First-principles data

crystal & space group & case & functional & remark & computed band gap [eV] & experiment \\
\hline
MgZn3V4O14 & P1 & no spin & r2SCAN+U+rVV10 & - & 2.90 & - \\
Ba3PbCl4F4 & P4mm & - & GW (G₀W₀@HSE06) & - & 7.11 & - \\
Ga2PbTe & I-42d & - & HSE06 & - & 0.00 & - \\
NbVO4 & Pbcn & - & HSE06 & - & 1.88 & - \\
calcite-type ScBO3 & - & start: HSE06 & GW (G₀W₀@HSE06) & - & 8.16 & - \\
chalcopyrite CuInTe2 & - & - & r2SCAN+rVV10 & - & 0.45 & band gap 0.95 eV (chalcopyrite, 298 K) \\
ye'elimite (Ca4Al6O12(SO4)) & I-43m & - & HSE06 & - & 6.47 & - \\
HgZn3Te4 & Pmn21 & - & HSE06 & - & 1.58 & - \\
Ga2TiO5 & Cmcm & - & evGW0 & - & 5.72 & - \\
LiSi3P3 & Pbam & - & HSE06 & - & 1.89 & - \\
CsSb5Te8 & C2/m & - & HSE06 & - & 0.61 & - \\
Si2BP & I-42d & - & HSE06 & - & 0.94 & - \\
Sr3SnCl8 & I4/mmm & - & r2SCAN+rVV10 & - & 4.01 & - \\
Zn2TiON2 & Cmc21 & - & HSE06 & - & 3.37 & - \\
Ruddlesden-Popper SrLa2Al2O7 & - & - & G0W0 with spin-orbit coupling & - & 5.39 & - \\
DyCr2Si2C & P4/mmm & - & r2SCAN & 4f levels left out & 0.00 & - \\
W2TeS3 & P3m1 & - & HSE06 & - & 0.81 & - \\
BaAgTeF & P4/nmm & - & HSE06 & - & 2.52 & - \\
rhombohedral BiFeO3 & R3c & - & HSE06 & - & 3.45 & - \\
AgVI3 & Pnma & - & HSE06 & - & 2.95 & - \\
ZnAl2Se2S2 & C2 & - & G0W0 with spin-orbit coupling & - & 4.22 & - \\
TaFeGe & Pnma & - & PBEsol & - & 0.00 & - \\
Ag3PSe4 & Pmn21 & - & an optimally tuned hybrid with spin-orbit coupling & - & 1.65 & - \\
cryolite-type Na3YCl6 & - & - & HSE06 & - & 6.66 & - \\